First-principles data

Crystal  Symmetry  Case  Functional  Remark  Result
hydroxylated MgO(111), with 13.1 bridging OH per nm²  -  surface O atom (bonded to H and 3 Mg, and to Ga of the adsorbate; donating 2 H bonds to O; 0.3 Å above the adsorbate-free surface's top heavy atom) beside intact adsorbed GaMe3, coverage 1.09 per nm²  r2SCAN on r2SCAN+rVV10 geometries  -  ground-state QTAIM charge of O -1.44 e; atoms-in-molecules (AIM) charge on O with the core vacancy present and its charge counted -0.91 e
AlN(10-10) with 1 ML NH$_2$ atop surface Al and 1 ML H atop surface N (one per site)  -  band of the rock of NH2 bonded to Al (mixed with the Al-N stretch of NH2 bonded to Al; the lower in wavenumber of 2 such; 2 modes per cell) at the reacting site before the step N-H* + N-Hf(NH2)3* → (N)2Hf(NH2)2* + NH3 (earlier: HfCl4 binds at N-H and loses Cl as HCl, then NH3 replaces the grafted group's Cl with NH2, releasing HCl (three times)), 0.9 nm² cell  r2SCAN+rVV10  -  harmonic freq. (intensity-weighted avg.) 697 cm⁻¹
clean wz-ZnO(10-10) surface  -  N atom (in C6H18N3Sn; bonded to 2 C and Sn) of the adsorbed product of the step Sn(NMe2)4 → Sn(NMe2)3* + NMe2*, coverage 0.75 per nm²  HSE06 ΔSCF on r2SCAN+rVV10 geometries  not checked against measurements; the product may have lower forms  N 1s core-level shift relative to N bonded to 2 C and Sn in gas-phase Sn(NMe2)4 0.05 eV
Zn_Al near the a-Al$_2$O$_3$/a-InGa$_3$Zn$_2$O$_8$ interface  -  2.0 Å into the amorphous Al2O3 from interface 2, at a site bonded to 4 O  HSE06 hybrid DFT  one site in one model; involves a charge at which the stack's own anions bond to each other; not converged with the cell's size; this method missed its lab check; includes rebonding  configuration coordinate displacement ΔQ for the +1/-1 transition 11.9 amu^½ Å
reaction Ru(chd)(CO)3* → Ru(chd)(CO)2* + CO* on Ru(10-15) precovered with 5.9 O per nm²  -  1.69 nm² cell, chd: 1,3-cyclohexadiene  harmonic transition-state theory on r2SCAN+rVV10//rev-vdW-DF2  the same calculation in rev-vdW-DF2 missed its lab check on clean surfaces' barriers; a ligand is bound by another atom than usual; the layer rearranges into a higher form than its reference, and a lower one may exist; an adsorbed state may be short-lived; the search may have missed a lower arrangement of the layer; may be too fast, as any rise to the separated fragments isn't counted  decadic logarithm of the forward rate coefficient in s⁻¹ at 200 °C 11.7; decadic logarithm of the forward rate coefficient in s⁻¹ at 300 °C 11.9; decadic logarithm of the forward rate coefficient in s⁻¹ at 400 °C 12.0
BP/MoSSe bilayer with BP on top and MoSSe ordered S-Mo-Se from the bottom, in AbA Ba stacking  -  sites lettered from the bottom, anions in capitals, strained to a common lattice  rev-vdW-DF2 with spin-orbit coupling  not checked against measurements  vacuum-aligned VBM at K (upper-side vacuum) -5.292 eV; contribution of layer 1 from the bottom to the valence band maximum 100 %; contribution of layer 2 from the bottom to the valence band maximum 0.00 %; vacuum-aligned CBM at K (top-side vacuum reference) -4.395 eV; layer 1 contribution to the CBM (layers counted from the bottom) 9 %; layer 2 contribution to the CBM (layers counted from the bottom) 91 %
amorphous indium gallium zinc oxide with an atomic ratio of In:Ga:Zn = 4:1:1  -  O vacancy (charge 0)  r2SCAN meta-GGA  not checked against measurements; a learned potential made the glass; with the core hole its sign may differ; some sites may ionize in a larger cell; some sites aren't minima in HSE06; some sites include a lasting rearrangement of the glass  average over 25 defect sites of the mean initial-state O 1s core-level binding-energy shift of O atoms within 4 Å of the defect, relative to the same atoms without the defect 0.07 eV; lowest of 25 per-site averages of the initial-state O 1s XPS binding energy shift for oxygen within 4 Å of the defect, with respect to the same atoms in its absence -0.04 eV; initial-state O 1s core-level shift (CLS) in binding energy, averaged over O within a 4 Å radius of the defect versus the same atoms in the pristine host, highest among 25 defect sites 0.22 eV; O 1s initial-state core-level shift, 1σ across 25 sites, per-site mean over O within 4 Å of the defect, relative to the same atoms without the defect 0.06 eV
the reaction BBr2* → BBr* + Br* on W(110)  -  -  harmonic transition-state theory on rev-vdW-DF2  this method missed its lab check on barriers  decadic logarithm of the forward rate coefficient in s⁻¹ at 200 °C 12.3; decadic logarithm of the forward rate coefficient in s⁻¹ at 300 °C 12.3; decadic logarithm of the forward rate coefficient in s⁻¹ at 400 °C 12.3; log10(k$_{rev}$/s⁻¹) at 300 °C, per site at unit coverages 2.3
Nb_Al defect in the topmost plane of the Al-terminated (100) surface of NiAl  -  -  rev-vdW-DF2  this method missed its lab check on pure metals  solute segregation energy (zero at the corresponding site 5.7 Å deep, negative where this site is more stable) -0.34 eV
Dy-doped zinc-blende AlN (25% of cations replaced)  -  stress-free, one quasi-random Al36Dy12N48 cell  HSE06 on r2SCAN+rVV10 geometries  this method missed its lab check; 4f levels left out  theoretical E$_{gap}$ (counting any defect levels) 3.9 eV
bixbyite indium oxide  -  vanadium on the indium site, charge 0, spin 1, on the In site with 6 O at a mean 2.19 Å, about C2 symmetry, nucleus: In with 6 O at 2.12 to 2.25 Å, 3.82 Å from the atom with the most spin, mean of 2 alike  DD-PBE0 on HSE06 geometries  rough, as it's sensitive to the k-mesh; the isotropic part lacks core polarization  isotropic hyperfine coupling constant a$_{iso}$ for ¹¹⁵In 3.25 MHz; b(¹¹⁵In) (A∥ = a + 2b) 0.35 MHz
diamond cubic silicon  Fd-3m, No. 227  sulfur–aluminum complex ($\mathrm{S_{Si}}$–$\mathrm{Al_{Si}}$), in its lowest form at each charge  r2SCAN meta-GGA  -  relaxation volume in charge state 0 4.4 Å3; minimum dE_f/dε over defect orientations for biaxial tensile strain in the (001) plane, charge state 0 -44 meV/%; max. slope of formation energy vs. (001) biaxial tensile strain across orientational variants of the defect, charge 0 -13 meV/%; rate of change of the formation energy with uniaxial-stress tensile strain along [110], q = 0, lowest value over orientations -54 meV/%; strain derivative of the defect formation energy for uniaxial stress along [110] (tensile strain positive), charge state 0, maximum over defect orientations 13 meV/%
zirconium disilicide (ZrSi$_2$)  Cmcm, No. 63  vacancy-mediated migration of sodium, on Si's site, paired with a vacancy of Si, axes c < a < b  RPBE on r2SCAN geometries  not checked against measurements; activation energies built on it missed their lab check  energy barrier for migration parallel to [100] 1.06 eV; upper estimate of the hopping barrier for two-dimensional migration within the (010) plane 1.08 eV; upper bound on the migration barrier for three-dimensional diffusion 1.97 eV; highest saddle-point energy for solute jumps, relative to the most stable solute–vacancy pair 1.06 eV
SiH$_3$Cl on Ru/Si-terminated RuSi(110) (CsCl type) with 14.4 Si/nm² precoverage  -  0.97 nm² cell  rev-vdW-DF2  -  internal Si-H bond length of the adsorbate 1.49 angstrom; internal Si-Cl bond length of the adsorbate 2.08 angstrom
O monovacancy near the interface of HfO$_2$-capped, In-terminated InP(001)  -  2.1 Å into the amorphous HfO2 from interface 1, the upper cation-terminated (001) face of InP against HfO2, at a site bonded to 3 Hf  HISS  one site in one model; includes a wider rearrangement of the stack; the carrier is trapped on other atoms nearby; not converged with the cell's size; a lower structure may be missing; the same calculation in HSE06 missed its lab check  U_eff = E(q+1) + E(q−1) − 2E(q) at q = +1 -3.98 eV
initially bare HfN(100), after adsorbing 7.4 F per nm²  -  reaction F(g) → F(surface), 0.81 nm² cell  rev-vdW-DF2//r2SCAN+rVV10  not checked against measurements; r2SCAN+rVV10's magnetism here may be an artefact  cumulative average reaction energy up to this coverage, starting from zero -6.13 eV